Calculated properties

| crystal | space group | method | mixing energy relative to ZrSHBr and ZrOHBr in the R3m structure [meV/atom] |
|---|---|---|---|
| monoclinic Zr2SOH2Br2 | #6 | SevenNet-l3i5+D3(BJ) (machine-learned potential) | -1.925 |